First-principles data

Formula  System  Functional  Remark  Defect charge state with E$_{F}$ aligned to the electrode Fermi level [e]  Bader electron transfer from the defect to the electrode  Bader partial charge of N [e]
N substituting for O in a stack of a-HfO$_{2}$ and a-SiO$_{2}$ between TiN(001) electrodes, with 1.7 extra O per nm²  5.0 Å from the electrode's outer plane at interface 1 (with the amorphous HfO2), in the amorphous HfO2, at a site bonded to 4 Hf, 8.6×10¹³ per cm²  LAK  one site in one model  -1  -0.45  -1.82